Computed values

| Compound | Space group | Theory | Result |
|---|---|---|---|
| ZnRuScH$_{6}$ | F$\bar{4}$3m, #216 | r²SCAN | E$_{form}$ -0.2 eV per atom |
| wurtzite zinc monoxide | P6$_{3}$mc, #186 | r2SCAN's bands fitted to HSE06's (with spin-orbit coupling) | SOC-included HSE06 gap of the input bands 2.52 eV |